First-principles data

crystal  case  method  entropy at 298 K and 1 bar relative to the separated reactants [J/(mol K)]  Pt-Al distance (additional bond between the two reactants) [Å]  Pt-Al Mayer bond order (additional bond between the two reactants)  total Hirshfeld charge on the first reactant's atoms [e]
intermediate of the gas-phase ligand exchange Pt(CH3)2(cod) + AlH3 → PtH(CH3)(cod) + AlH2(CH3)  singlet, with both the old and the new bonds; cod: 1,5-cyclooctadiene  ωB97X-D3(BJ)  -153.9  2.53  0.37  0.21